Calculations on epsilon-titanium monoxide (biaxial ε_∥ = -0.75%, (0001) plane) with GFN1-xTB (tight binding) yield a density of states N(E) averaged over approximately E_F ± 0.2 eV of 0.743 states/eV per atom, an energy relative to the unstrained structure of 1.080 meV per atom and a ⟨σ_∥⟩ (tension positive) of -2.955 GPa. Calculations on Ti2Se5S [Pm] with GAM yield a density of states N(E) averaged over approximately E_F ± 0.2 eV of 0.111 states/eV per atom. Calculations on PtSeTe [C2/m] with HSE06 hybrid DFT yield a density of states N(E) averaged over approximately E_F ± 0.2 eV of 0.268 states/eV per atom. Calculations on In3Co2 [P-3m1] with r2SCAN meta-GGA yield a density of states N(E) averaged over approximately E_F ± 0.2 eV of 0.590 states/eV per atom, a spin polarisation near the Fermi level of -52.64 % and a largest on-site spin moment of 1.187 μ_B. Calculations on Ta2Co4Si3Ge [Amm2] with HSE06 hybrid DFT yield a density of states N(E) averaged over approximately E_F ± 0.2 eV of 0.322 states/eV per atom. With r2SCAN meta-GGA, we obtain for manganese aluminum [Pm-3m] (+2.4% (001) biaxial strain, out-of-plane dimension fixed) a density of states N(E) averaged over approximately E_F ± 0.2 eV of 0.501 states/eV per atom, an average electron speed at the Fermi level of 5.571 10⁵ m/s, a spin polarisation near the Fermi level of -44.25 % and a largest on-site spin moment of 3.469 μ_B. In experiments on unstrained MnAl (τ, P4/mmm), the ordered moment is 1.94 μB (for Mn). Calculations on Rh7Si [Fm-3m] with r2SCAN meta-GGA yield a density of states N(E) averaged over approximately E_F ± 0.2 eV of 0.896 states/eV per atom, an arithmetic mean of the Voigt and Reuss shear moduli of 146.6 GPa, an E_Hill of 373.6 GPa, an elastic stiffness c11 of 412.6 GPa, an elastic stiffness c12 of 207.6 GPa and an elastic stiffness c44 of 186.4 GPa. Calculations on AgSrAs [P-6m2] with rSCAN yield a density of states N(E) averaged over approximately E_F ± 0.2 eV of 0.121 states/eV per atom.